DFT results

* Zr<sub>2</sub>PtPd (space group Amm2, no. 38): PBEsol Poisson's ratio (Hill average) 0.369, longitudinal speed of sound in a polycrystal 4.618 km/s, transverse speed of sound in a polycrystal 2.106 km/s, elastic Debye temperature 266.7 K
* ordered Mg<sub>0.2</sub>Cd<sub>0.8</sub>Se (space group R3m, no. 160), -1.2% biaxial strain in the (0001) plane: HSE06 (remark: without LO-TO splitting) highest zone-center phonon 305 cm-1
* C15 ZrNi<sub>2</sub>: PBEsol+DMFT largest lasting moment of a d shell in the paramagnet 0.062 μB, largest instantaneous moment of a d shell 1.050 μB, mass enhancement of the quasiparticles 1.202
* BaBi<sub>2</sub>O<sub>4</sub> (space group C2/m, no. 12), +1.2% biaxial strain in the (100) plane: rVV10 lowest optical phonon at the zone centre (negative if imaginary) 40.03 cm⁻¹
* Fe<sub>6</sub>AlGaGe<sub>4</sub> (space group Immm, no. 71): r2SCAN density of states within about 0.4 eV of the Fermi level 0.444 states/eV per atom, spin polarisation near the Fermi level -19.73 %, highest zone-centre vibration of the computed cell 379.8 cm⁻¹, largest spin moment on one atom 2.254 μB, energy of mixing from Fe3GaGe2 and Fe3AlGe2 in the P6/mmm structure -0.881 meV/atom
* SnPbSi<sub>2</sub>Te<sub>6</sub> (space group P312, no. 149): r²SCAN+rVV10 volume 32.7 Å³/atom
* CuHg<sub>2</sub>GaSe<sub>2</sub>S<sub>2</sub> (space group P1, no. 1): HISS volume 23.3 Å³/atom
* HfPd<sub>3</sub> (space group Pm-3m, no. 221): optB86b-vdW (remark: without LO-TO splitting) highest zone-center phonon 204 cm-1
* KLiCdO<sub>2</sub> (space group P3m1, no. 156): MACE-MPA-0 (machine-learned potential) bulk modulus 51 GPa
* silver aluminium oxide (space group P3m1, no. 156): HSE06 theoretical band gap 2.73 eV [measured: AgAlO2 (β, cristobalite type): band gap 2.83 eV]
* Mg<sub>2</sub>PbSiSb<sub>4</sub> (space group I-4, no. 82), +1.6% biaxial strain in the (001) plane, other dimensions held: r2SCAN (remark: without LO-TO splitting) highest zone-center phonon 316 cm-1
* IrNiCu<sub>2</sub>Al<sub>4</sub> (space group Pmmm, no. 47): r2SCAN theoretical band gap 0.00 eV